Relaxed structures from a DFT study of the aqueous cleavage of the Ge-Si bond of GeH2(SiH3)-SiH3 (a cluster model of SiGe) by HF; 6 further explicit waters

They can include metastable forms and fragments. Learned potentials proposed many of the starting structures.

The reactants' complex (1 F, 1 Ge, 21 H, 6 O and 2 Si atoms, singlet), relaxed in B3LYP-D4 in a continuum of water:
31
pbc="F F F"
Si 2.716 0.713 1.962
Ge 1.656 0.591 -0.177
Si 2.498 -1.232 -1.471
F -0.713 -2.621 -0.836
O 0.092 -2.361 1.735
O -2.604 0.79 0.611
O -2.129 -0.838 -1.504
O -1.039 -0.046 2.65
O -1.487 2.809 -0.936
O -0.872 1.053 -2.957
H 2.133 1.8 2.792
H 4.171 0.977 1.803
H 2.555 -0.574 2.69
H 0.14 0.443 0.014
H 1.903 1.912 -0.939
H 3.912 -0.961 -1.849
H 1.712 -1.422 -2.717
H 2.467 -2.491 -0.684
H -1.335 -1.81 -1.139
H -0.152 -2.462 0.787
H 1.06 -2.318 1.742
H -3.516 0.889 0.925
H -2.071 0.494 1.398
H -2.356 -0.289 -0.707
H -1.656 -0.206 -2.114
H -1.518 -0.279 3.459
H -0.615 -0.889 2.346
H -1.882 2.15 -0.318
H -0.667 3.093 -0.504
H -1.346 1.315 -3.761
H -1.056 1.772 -2.3

The products' complex (1 F, 1 Ge, 21 H, 6 O and 2 Si atoms, singlet), relaxed in B3LYP-D4 in a continuum of water:
31
pbc="F F F"
Si -0.381 -0.996 1.932
Ge 0.178 0.801 0.461
Si -2.754 2.283 3.194
F -1.54 1.642 0.399
O 3.691 1.354 -1.287
O -2.997 -0.152 -0.993
O -1.236 -2.228 -1.451
O 2.54 -0.196 -3.235
O 1.49 -2.062 -1.489
O 2.305 -0.256 0.431
H -1.854 -1.138 2.036
H 0.175 -0.704 3.277
H 0.204 -2.268 1.442
H 0.941 2.008 1.018
H 0.264 0.608 -1.055
H -3.309 2.574 4.543
H -1.397 1.712 3.363
H -2.687 3.551 2.43
H 2.112 -0.883 -2.669
H -1.837 -1.46 -1.283
H 4.652 1.238 -1.333
H -2.55 0.575 -0.503
H -3.287 0.247 -1.827
H -3.644 1.313 2.517
H -1.539 -2.918 -0.842
H 3.331 0.85 -2.061
H 1.806 0.251 -3.684
H 1.798 -2.974 -1.6
H 0.5 -2.112 -1.455
H 2.893 0.348 -0.09
H 2.134 -1.008 -0.185
